- reaction Ru(cymene)(chd)* → Ru(cyclo[C(CH(CH3)2)CHCHC(CH2)CHCH])(chd)* + H* on Ru(0001) precovered with 5.0 O per nm², 1.59 nm² cell, chd: 1,3-cyclohexadiene, cymene: p-cymene: optB88-vdW//rev-vdW-DF2 (remark: the same calculation in rev-vdW-DF2 missed its lab check on clean surfaces' barriers) barrier height from the adsorbed reactant to the transition state 0.67 eV, ΔΔE_TS (covered − clean, each vs. gas phase) 0.31 eV
- elementary step *SiBr$_2$I$_2$ → *SiBr$_2$I + *I on tetragonal-phase MoSi$_2$(110) with mixed Mo/Si termination: optB88-vdW//rev-vdW-DF2 (remark: the same calculation in rev-vdW-DF2 missed its lab check; the barrier may be too low, as DFT didn't follow the whole path) barrier height from the adsorbed reactant to the transition state 0.28 eV, TS energy vs. gas-phase reactant -2.72 eV
- reaction Al(iPr-amd)(CH3)* → Al(iPr-amd)* + CH3* on Co(0001), iPr-amd: N,N'-diisopropylacetamidinate: rev-vdW-DF2 (remark: this method missed its lab check) barrier height from the adsorbed reactant to the transition state 1.50 eV
- reaction Al(CH3)2Cl* → Al(CH3)Cl* + CH3* on Al/Ni-terminated NiAl(110) precovered with 3.0 Me-amd per nm², 1.64 nm² cell, Me-amd: N,N'-dimethylacetamidinate: rev-vdW-DF2 (remark: this method missed its lab check on clean surfaces' barriers) barrier height from the adsorbed reactant to the transition state 0.77 eV
- the reaction HCOOH* → HCO* + OH* on Rh(111) precovered with 1.3 hfac per nm², 1.57 nm² cell, hfac: hexafluoroacetylacetonate: RPBE//rev-vdW-DF2 (remark: the barrier may be too high, as the path starts above the reactants' lowest state) barrier height from the adsorbed reactant to the transition state 0.82 eV, activation energy of the reverse reaction from the separately adsorbed products 0.56 eV
- Co(CO)$_4$* → Co(CO)$_3$* + CO* on CH$_3$CH(CH$_2$)CH$_3$-precovered (2.2 nm⁻²) Al/Co-terminated CoAl(110), in-plane cell area 0.91 nm²: rev-vdW-DF2 (remark: this method missed its lab check on clean surfaces' barriers; it may split as it lands) barrier height from the adsorbed reactant to the transition state 0.04 eV
- conversion of Ta(CH$_3$O)$_4$(NH$_3$)* to Ta(CH$_3$OH)(CH$_3$O)$_3$(NH$_2$)* on N-terminated ε-TaN(10$\bar{1}$1): optB88-vdW//rev-vdW-DF2 (remark: the same calculation in rev-vdW-DF2 missed its lab check) barrier height from the adsorbed reactant to the transition state 1.06 eV
- SiHCl$_3$* dissociation into SiCl$_3$* and H* on Si-terminated Mo$_3$Si(110) with 7.4 preadsorbed Br atoms per nm², in-plane cell area 1.35 nm²: optB88-vdW//rev-vdW-DF2 (remark: the same calculation in rev-vdW-DF2 missed its lab check on clean surfaces' barriers; the layer rearranges into a higher form than its reference, and a lower one may exist; DFT didn't follow the whole path) barrier height from the adsorbed reactant to the transition state 1.43 eV, TS energy vs. gas-phase reactant 0.99 eV
- the reaction Hf(CH3)(NH2)Cp2* → Hf(CH3)Cp2* + NH2* on Hf/N-terminated HfN(100): rev-vdW-DF2 (remark: this method missed its lab check) barrier height from the adsorbed reactant to the transition state 0.83 eV
- elementary step CH$_3$CH(CH$_3$)NH$_2$* + * → CH$_3$CH(CH$_3$)NH* + H* on Ni$_2$Al$_3$(10$\bar{1}$1) with Al termination: RPBE//rev-vdW-DF2 barrier height from the adsorbed reactant to the transition state 0.89 eV, TS energy vs. gas-phase reactant 0.18 eV
- reaction Co(Me-amd)2* → Co(CH3NC(CH2)NCH3)(Me-amd)* + H* on Si-terminated CoSi2(111) precovered with 2.7 N(CH3)2 per nm², 1.49 nm² cell, Me-amd: N,N'-dimethylacetamidinate: r2SCAN+rVV10//rev-vdW-DF2 (remark: the same calculation in rev-vdW-DF2 missed its lab check on clean surfaces' barriers; an adsorbed state may be short-lived; may be bound too weakly, as this method favours another spin) barrier height from the adsorbed reactant to the transition state 0.68 eV
- reaction SiH2C(CH3)(NCH3)2* → Me-amd* + SiH2* on Ni/Si-terminated NiSi(010) (axes b < a < c), Me-amd: N,N'-dimethylacetamidinate: r2SCAN+rVV10//rev-vdW-DF2 (remark: the same calculation in rev-vdW-DF2 missed its lab check) barrier height from the adsorbed reactant to the transition state 0.37 eV
- reaction SiH3N(CH3)2* → N(CH3)2* + SiH3* on Ni-terminated δ-Ni2Si(100) (axes b < a < c) precovered with 5.7 Cl per nm², in-plane cell area 1.05 nm²: r2SCAN+rVV10//rev-vdW-DF2 (remark: the same calculation in rev-vdW-DF2 missed its lab check on clean surfaces' barriers; the layer rearranges into a higher form than its reference, and a lower one may exist; it may split as it lands) barrier height from the adsorbed reactant to the transition state 0.70 eV
- dissociation of adsorbed CH$_3$CH(CH$_3$)OH into adsorbed CH$_3$CH(CH$_2$)OH and H on Mo(110) at an EtCp precoverage of 2.3 nm⁻², in-plane cell area 1.75 nm²: RPBE//rev-vdW-DF2 (remark: the reactant is unbound in this method, so this means little) barrier height from the adsorbed reactant to the transition state 1.59 eV
- the reaction HCOOH* → COOH* + H* on Ir(211) precovered with 12.8 F per nm², 1.09 nm² cell: rev-vdW-DF2 (remark: this method missed its lab check on clean surfaces' barriers; the layer rearranges into a higher form than its reference, and a lower one may exist) barrier height from the adsorbed reactant to the transition state 1.39 eV, activation energy of the reverse reaction from the separately adsorbed products 1.43 eV
- CH$_2$NH$_2$(ads) → CH$_2$(ads) + NH$_2$(ads) on Al/Cu-terminated θ CuAl$_2$(101): rev-vdW-DF2 (remark: this method missed its lab check) barrier height from the adsorbed reactant to the transition state 1.31 eV
- dissociation of adsorbed SiH$_3$CH$_3$ into adsorbed CH$_3$ and SiH$_3$ on the Co/Si-terminated CoSi(100) surface bearing 1.3 N,N'-diisopropylacetamidinate (iPr-amd) per nm², 1.56 nm² cell, iPr-amd: N,N'-diisopropylacetamidinate: r2SCAN+rVV10//rev-vdW-DF2 (remark: the same calculation in rev-vdW-DF2 missed its lab check on clean surfaces' barriers; it may split as it lands; the barrier may be too high, as the path starts above the reactants' lowest state; the slab's lower magnetic state isn't used) barrier height from the adsorbed reactant to the transition state 1.05 eV
- the reaction NiCl2* → NiCl* + Cl* on Ni(111): RPBE//rev-vdW-DF2 barrier height from the adsorbed reactant to the transition state 0.31 eV, TS energy vs. gas-phase reactant -1.53 eV
- the reaction SiH2Cl2* → SiHCl2* + H* on Si-terminated IrSi(011) (axes b < a < c) precovered with 10.2 F per nm², 1.57 nm² cell: rev-vdW-DF2 (remark: this method missed its lab check on clean surfaces' barriers; the surface itself rearranges; the layer rearranges into a lower form than its reference; an adsorbed state may be short-lived; it may split as it lands; the layer has a lower arrangement that the search missed; counts from the reactant's rearranged layer; the search may have missed a lower arrangement of the layer; may include a further rebuilding of the surface) barrier height from the adsorbed reactant to the transition state 0.44 eV
- chlorine transfer to the surface (SiCl$_4$* → SiCl$_3$* + Cl*) on Si-terminated C54-TiSi$_2$(111) with an initial F adatom density of 13.2 nm⁻², in-plane cell area 1.36 nm²: optB88-vdW//rev-vdW-DF2 (remark: the same calculation in rev-vdW-DF2 missed its lab check on clean surfaces' barriers; the surface itself rearranges; the layer rearranges into a lower form than its reference; the layer has a lower arrangement that the search missed; the barrier may be too high, as the path starts above the reactants' lowest state; counts from the reactant's rearranged layer; the top may be too high, as its layer is in a higher form than the reactant's; the search may have missed a lower arrangement of the layer; may include a further rebuilding of the surface; the layer is metastable) barrier height from the adsorbed reactant to the transition state 2.86 eV
- surface reaction CH$_2$C(C)CH$_2$_ads → CH$_2$C(C)CH_ads + H_ads on RuAl(110), Al/Ru termination: rev-vdW-DF2 (remark: this method missed its lab check) barrier height from the adsorbed reactant to the transition state 0.67 eV
- F loss from TaF$_5$* to give TaF$_4$* and F* on the Si-terminated (10$\bar{1}$2) facet of TaSi$_2$ already carrying 11.8 Si adatoms per nm², in-plane cell area 1.53 nm²: rev-vdW-DF2 (remark: this method missed its lab check on clean surfaces' barriers) barrier height from the adsorbed reactant to the transition state 0.19 eV, TS energy vs. gas-phase reactant -0.63 eV, ΔΔE_TS (covered − clean, each vs. gas phase) -0.31 eV
- Hf(CH$_3$)$_2$* → Hf(CH$_2$)(CH$_3$)* + H* on Si-terminated HfSi(210) (b < c < a): rev-vdW-DF2 (remark: this method missed its lab check) barrier height from the adsorbed reactant to the transition state 1.03 eV
- step SiHCl$_3$* → SiCl$_3$* + H* on O-precovered CsCl-type RuSi(110) (Ru/Si termination, 12.3 O nm⁻²), in-plane cell area 0.97 nm²: RPBE//rev-vdW-DF2 (remark: the surface itself rearranges; the layer rearranges into a lower form than its reference; the layer has a lower arrangement that the search missed; the barrier may be too high, as the path starts above the reactants' lowest state; counts from the reactant's rearranged layer; the top may be too high, as its layer is in a higher form than the reactant's; the search may have missed a lower arrangement of the layer; may include a further rebuilding of the surface; the reactant is unbound in this method, so this means little) barrier height from the adsorbed reactant to the transition state 2.22 eV